formula; space group; system; method; remark; result; observed
PbSnHf₂O₆; P4/mmm, tetragonal; at 6 GPa; HSE06@PBE; -; calculated direct band gap 3.036 eV; -
ordered HfSe₁.₂Te₀.₈; P3m1, trigonal; -; rev-vdW-DF2; -; cell volume per atom 27 A^3/atom; -
La₃PbC; Pm3̄m, cubic; -; GGA-PBEsol; -; "density of electronic states g(E) within roughly 0.2 eV on either side of the Fermi level 0.544 states/eV per atom; G_H 41.88 GPa; Hill-averaged Young's modulus 103.3 GPa; C11 132.7 GPa; C12 30.44 GPa; C44 36.64 GPa"; -
HfZrO4; I41/a; +1% uniaxial strain along [001]; HSE06@PBE; -; calculated bandgap energy 6.3 eV; -
Mo₆C₅; C2/m, monoclinic; biaxially strained by -0.8% in the (001) plane; PET-MAD-S 1.6 (machine-learned potential); -; cell volume per atom 11 A^3/atom; -
CdCl₂; R3̄m, rhombohedral; -; DFT-LDA; doubtful; reciprocal of the direction-averaged inverse hole effective mass 1.275 m0; -
AuAlTe₂; P3̄m1, trigonal; -; GGA-PBEsol; -; cell volume per atom 24 A^3/atom; -
HfSeS; P3̄m1, trigonal; biaxially strained by +1.5% in the (0001) plane; PBE+D3(BJ); -; cell volume per atom 24 A^3/atom; -
GeSi₅; C2/m, monoclinic; -3% uniaxial strain parallel to [010]; DFT-LDA; -; "energy difference ΔE with respect to the unstrained lattice 9.862 meV per atom; axial stress under uniaxial loading (tensile positive) -5.285 GPa"; -
TaSiCSn; Pmn2₁, orthorhombic; -; MACE-MPA-0 (machine-learned potential); doubtful: it relaxed to a cell whose proportions differ from the given one's by over 8%; "G_H 59.00 GPa; Hill-averaged Young's modulus 153.9 GPa; Poisson's ratio (Voigt–Reuss–Hill average) 0.304; aggregate compressional wave velocity V_P 4.827 km/s; shear sound speed (polycrystalline) 2.560 km/s; Debye characteristic temperature from elastic data 340.4 K"; -
SnSb₂Te₄; I4̄m2, tetragonal; -; PW91; -; formation energy from the elements -0.1 eV atom⁻¹; SnSb2Te4 (R-3m): formation enthalpy -140.4 kJ/mol, or -0.2079 eV/atom (298 K, EMF)
Mo; Im-3m; -; GGA-PBEsol; -; C44 109.6 GPa; C44 109 GPa (bcc, single crystal)
Zn3InGaO6; R3m; +1.2% uniaxial strain along [1-100]; GGA-PBEsol; -; "cell length c 41.25 angstrom; crystal density 6.103 g/cc; average nearest-neighbor distance 1.971 angstrom; shortest center-to-vertex distance in the Zn coordination polyhedron 1.949 angstrom; longest Zn bond length in the first coordination shell 1.998 angstrom; mean lateral strain ε_lat -0.420 %"; -
TiCoSi; Pnma, orthorhombic; -3% uniaxial strain parallel to [010]; DFT-LDA; doubtful: the average over energy may be far from the value at the Fermi level itself, and can even change the other way; density of electronic states g(E) within roughly 0.4 eV on either side of the Fermi level 0.756 states/eV per atom; -
HfMo₂CN₂; P3m1, trigonal; at 2 GPa; GGA-PBEsol; -; "crystal density 9.337 g/cc; average nearest-neighbor distance 2.062 angstrom; mean distance between the molybdenum site and the 4 closest atoms 2.071 angstrom"; -
Bi7Br3; C2/m; at 3 GPa; GGA-PBEsol; doubtful; density of states at the Fermi energy 0.517 states/eV per atom; -